Calculated properties

compound; symmetry; case; method; substitution energy [eV]
Zr2N2Te; P6_3/mmc, hexagonal; point defect As_Te, 1 in 6; r²SCAN+rVV10; 0.6